Calculated properties

CoNiSi4(10-10) slab (#166), film 5.4 angstroms in thickness by r²SCAN → surface energy γ 1.96 J/m²
Ta2Nb2Mo2C3 (C2/m), (001) surface, 20.9 Å film by PBE (remark: doubtful: it includes the strain energy of another functional's geometry) → surface energy γ 2.35 J/m²
NiAs-type PtSn (P63/mmc), (10-10) surface, 10.7 Å film by optB88-vdW → work function 4.40 eV
Sc6FeSb2 (P-62m) by PBEsol → ΔHf -0.62 eV per atom
HfZr2N3(10-10) slab (#164), film 8.3 angstroms in thickness by PBEsol → DOS near EF (about ±0.2 eV) 0.501 states/eV per atom
MgCuAl2 (Cmcm), (001) surface, 3.5 Å film by PBEsol → surface energy γ 1.62 J/m²
cubic Li3Sb(110) slab, film 11.5 angstroms in thickness by PBEsol → avg. NN distance rNN 2.717 Å, film thickness t from the outermost nuclear positions 9.341 Å, minimum distance between any two atoms 2.642 Å
HfGeSn4N8 (Pm) by PBEsol → mixing energy relative to GeSn2N4 and HfSn2N4 in the P21/m structure 27.30 meV atom⁻¹
Ti2HgSn, (110)-oriented film, thickness ≈ 7 Å, indexed as {101} in the underlying tetragonal cell, Zn substituted for the outermost Hg by PBEsol → net magnetization 0.27 μB/atom
ordered Hf0.5Zr0.5NCl (#160), 2D form, 2 ML by MACE-MPA-0+D3(BJ) (machine-learned potential) → cleavage energy Ecl 0.33 J/m²
ordered W0.5Mo0.5S2 (#187), Sb substitutional on Mo (Sb_Mo), site fraction 1/4 by r²SCANh (remark: doubtful) → total spin magnetic moment of the cell 0.500 μ_B, maximum site-projected spin moment 0.108 μ_B
ordered Ge0.75Sn0.25(110) slab (#12), 11.9 Å thick hydrogen-passivated film by PBEsol → electron affinity (EA) 3.96 eV